Simulation summary

tetragonal NiCu<sub>3</sub> (110) (P4/mmm) (8.8 Å thick film) was studied in DFT-LDA (remark: doubtful: it includes the strain energy of another functional's geometry), where its surface formation energy equals 2.21 J m⁻².

Within r²SCAN, an ultrathin sheet of trigonal ZrP<sub>2</sub>O<sub>6</sub>F<sub>2</sub> (P-3m1) (layer number N = 1) is found to have a theoretical energy band gap of 4.94 eV.

Within SOGGA, the (001) surface of Ag2PO4 (Fddd) (14.8 Å film) is found to have a work function φ of 6.93 eV.

Within WC, a neutral C-on-Mo antisite in Ta2MoSi2C5 (P3m1) (40-atom cell, from the pure elements) (remark: doubtful: it includes the strain energy of another functional's geometry) is found to have a defect formation energy of 2.19 eV.

B2 DyAl was studied in MACE-MPA-0 (machine-learned potential), where its formation energy from the elements equals -0.40 eV per atom.

A neutral missing Ru atom (v<sub>Ru</sub>) in tetragonal BaRuRhP<sub>2</sub> (I-4m2) (vs. pure elements, 25 atoms/cell) was studied in GGA-PBEsol, where its defect formation energy equals 2.09 eV.

Within r2SCAN+SOC, neutral Pd on the Sb site (Pd<sub>Sb</sub>) in cubic PdCu<sub>4</sub>Sb (F-43m) (vs. pure elements, 24 atoms/cell) is found to have a defect formation energy of -0.06 eV.

Vanadium incorporated on the Au sublattice in beta-Ti<sub>3</sub>Au (Pm-3n) (on 1 of 8 sublattice sites) was studied in r²SCAN, where its substitution energy E<sub>sub</sub> equals 2.25 eV.

Within HSE03, neutral Hf on the Mg site (Hf<sub>Mg</sub>) in hexagonal MgHfPd<sub>2</sub> (P6<sub>3</sub>/mmc) (32 atoms per supercell) is found to have a N(E) within ~0.4 eV of E<sub>F</sub> of 0.534 states/eV per atom.

Eu incorporated on the Sr sublattice (Eu<sub>Sr</sub>) in hexagonal SrPtCu<sub>4</sub> (P-6m2) (on 1 of 6 sublattice sites) was studied in GGA-PBEsol, where its substitution energy E<sub>sub</sub> equals -0.46 eV.

Within r²SCAN, trigonal Co<sub>5</sub>Pt<sub>3</sub>Ni<sub>6</sub> (P3m1) is found to have a formation energy from the elements of 0.04 eV per atom.

Fe3Co4Ge2 (P-3m1) was studied in PET-OMat-S (machine-learned potential) (remark: without LO-TO splitting), where its highest-frequency Γ mode without LO–TO splitting equals 250 1/cm.